DFT results

monoclinic ZrO2 in #14, Ru-for-Zr substitution (Ru_Zr), charge -3, spin 1/2, about C1 symmetry, nucleus: Zr with 7 O at 2.12 to 2.30 Å and 1 Ru at 2.68 Å, 2.68 Å from the atom with the most spin by HSE06 hybrid DFT (remark: hardly checked against measurements for such a metal; this charge is never the stable one; the isotropic part is numerically unsure by about 3 MHz; the isotropic part lacks core polarization) => A(⁹¹Zr) principal value (smallest in magnitude) -0.09 MHz, ⁹¹Zr principal hyperfine coupling constant of intermediate magnitude -0.71 MHz, ⁹¹Zr principal hyperfine coupling constant of largest magnitude 3.21 MHz